Computed values

Within HSE06, Zn substituting for Ta in TaB2 in P-3m1 (1 in 18) is found to have a density of states within about 0.4 eV of the Fermi level of 0.263 states/eV per atom.